Calculated properties

1. ScTiSi2 (Pbcm): r²SCAN enthalpy of formation -0.80 eV/atom
2. RbNa2BO3 (Pmmn): evGW0 from r2SCAN E_g^dir (evGW₀) 7.14 eV
3. RbReO4 (rubidium perrhenate) (I4_1/a): r²SCAN volume 18.8 Å³ per atom
4. EuCu2Al2 (I4/mmm): r²SCAN theoretical density 6.09 g/cm^3, energy relative to the most stable decomposition products 32 meV/atom, atomisation energy per atom 3.75 eV/atom, total density of states (TDOS) at E_F 0.84 per eV per atom
5. Nb4ReOs3 (Im-3m): PBE enthalpy of formation -0.16 eV/atom
6. BaZn2Sb2 (I4/mmm): r2SCAN+rVV10 volume 27.2 Å³ per atom
7. Fe4Ni5Ge3 (Imm2): r²SCAN volume 11.7 Å³ per atom
8. TiVO4 (Cm): r2SCAN+U volume 11.3 Å³ per atom